Calculated properties

When the recoil ejection of H from the surface of Si(111), with one H on each top Si atom, then modified (added HF: 1.7 per nm²) (kick along the outward normal to the H atom, which has 1 H-Si bond to the surface and is outermost, 1.15 nm² cell at 0 K) is calculated with r2SCAN (remark: on a coarse k-mesh that may miss the band edges), the calculated pre-kick E_gap of the slab is 1.53 eV.
We ran r2SCAN on the recoil ejection of HfF from the surface of reconstruction of clean monoclinic HfO2(001) in which 2 F were then put in place of O at 8.5 per nm² (collective outward-normal kick to HfF, 1 Hf-O and 5 Hf-F surface bonds, Hf 1.57 Å below the highest atom, 1.06 nm² cell, 0 K) (remark: on a coarse k-mesh that may miss the band edges) and found that its calculated pre-kick E_gap of the slab is 4.28 eV.
When boron nitride (111) [F-43m] (stepped cleavage, slab 18.8 Å thick, in-plane lattice vectors of 5.11 and 5.11 Å at 60° to each other) is calculated with r2SCAN (remark: may depend on the slab's thickness; the slab has begun to turn into another phase; on a k-mesh that may miss the band edges), the calculated slab band gap including surface states is 1.16 eV.
We ran r2SCAN on the recoil ejection of Cl from the surface of (100)-oriented Si0.5Ge0.5 (2×1 reconstruction, starting termination of one H per dimer atom, subsequent HCl uptake of 3.3 nm⁻²) (Cl recoil perpendicular to and away from the surface, outermost site, 1 Cl–Si surface bond, cell area 1.22 nm², 0 K) (remark: on a coarse k-mesh that may miss the band edges) and found that its calculated pre-kick E_gap of the slab is 1.85 eV.
We ran r2SCAN on the (100) surface of CdSe [F-43m] (18.4 Å slab, relaxed in the 1×1 cell, cut between atomic planes 1.53 Å apart, with Se outermost on one side and Cd on the other) (remark: may depend on the slab's thickness; on a k-mesh that may miss the band edges) and found that its calculated slab band gap including surface states is 0.00 eV.
We ran r2SCAN on the recoil ejection of Ge from the surface of clean Ge(100)-p(2×2) buckled-dimer surface after addition of 0.8 O atoms per nm² (surface-normal outward recoil, Ge with 2 Ge-Ge / 1 Ge-O bonds to the surface, 0.07 Å below the topmost atom, lateral cell 1.28 nm², 0 K) (remark: on a coarse k-mesh that may miss the band edges) and found that its calculated pre-kick E_gap of the slab is 0.55 eV.